We ran r2SCAN on a Si dangling bond (backed by one Ge, one O and one Si) with P in place of the Si near the interface of HfO2/SiO2 on Si0.5Ge0.5(001) strained to Si (interface 1 (upper (001) face of Si₀.₅Ge₀.₅ under SiO₂), 0.6 Å into Si₀.₅Ge₀.₅) (remark: one site in one model; shallow levels aren't counted) and found that its stable charge state q for EF anywhere in the Si₀.₅Ge₀.₅ band gap is 0.00 e.